Simulation summary

orthorhombic Fe2Ni3Pd3 (Pmmm, no. 47), neutral Ni on the Pd site (Ni_Pd) (next to 4 Fe, 6 Ni and 2 Pd), pure-element reservoirs, 32-atom supercell / PET-OMat-S (machine-learned potential) / defect formation enthalpy ΔH_f: 0.08 eV
Hf3ZrSeTe7 (Cm) / HSE06+D3(BJ) / calculated energy band gap: 0.00 eV
monoclinic MoTa3W12 (C2/m, no. 12), substitutional Zr impurity at the W site (Zr_W) (site 5 of 6), 1 in every 36 substituted / HSE / density of states within about 0.4 eV of the Fermi energy: 0.349 states/eV per atom
YAlO3 (Pnma), Se substituting for Al, 1 in 8 / HSE / a: 5.534 Å / lattice constant b: 7.340 Å / c-axis lattice parameter: 5.200 Å / average distance from the dopant site to its 6 nearest neighbors: 2.109 Å / volumetric strain based on volume per atom: 4.215 %
rhombohedral AuPd2Si4 (R-3m, no. 166), neutral Pd on the Si site (Pd_Si) (6-fold site), 28-atom supercell / GGA-PBEsol / density of states within about 0.4 eV of the Fermi energy: 0.345 states/eV per atom
AlCaZn, (100)-cut slab, ~9 Å thick, indexed on the ordered crystal's axes / GGA-PBEsol / density of states within about 0.2 eV of the Fermi energy: 0.653 states/eV per atom
orthorhombic BiBr2Ca8SbTe4 (C222, no. 21) / GGA-PBEsol / average volume per atom: 30.8 A^3/atom
rhombohedral CoNi3Pt3(11-20) surface (R3m, no. 160), film thickness 5.3 Å / GGA-PBEsol / workfunction: 5.02 eV
tetragonal Br5Fr2NbSe (I4mm, no. 107), neutral He interstitial (He_i), 36-atom supercell / GGA-PBEsol / calculated widest band gap in the vicinity of the Fermi level: 1.224 eV / calculated HOMO-LUMO gap: 1.224 eV
rhombohedral BiMgO3 (R3, no. 146), substitutional Na impurity at the Mg site (Na_Mg) (site 2 of 2), 1 in every 8 substituted / HSE (remark: doubtful) / calculated widest band gap in the vicinity of the Fermi level: 1.093 eV
orthorhombic Cl2CrO2Tl (Pmm2, no. 25) / r²SCAN+rVV10 / maximum site-projected spin moment: 2.622 μB
PdAu3In (Cmcm) / optPBE-vdW / density of states within about 0.2 eV of the Fermi energy: 0.311 states/eV per atom
cubic Al16Co7Ti6 (Fm-3m, no. 225), substitutional Ni impurity at the Co site (Ni_Co) (site 1 of 2), 1 in every 7 substituted / GGA-PBEsol / a: 11.67 Å / average distance from the dopant site to its 8 nearest neighbors: 2.417 Å / volumetric strain based on volume per atom: 0.290 %
monoclinic Ag6Ni3Sb2 (C2/m, no. 12) / AM05 / density of states within about 0.4 eV of the Fermi energy: 0.533 states/eV per atom
monoclinic AlAs3BGa (Cm, no. 8) / r²SCAN / a: 12.62 Å / lattice constant b: 3.772 Å / c-axis lattice parameter: 5.448 Å
Ca2Pd2Ga (C2/c), (100) surface, 19.1 Å film / HSE / density of states within about 0.2 eV of the Fermi energy: 0.345 states/eV per atom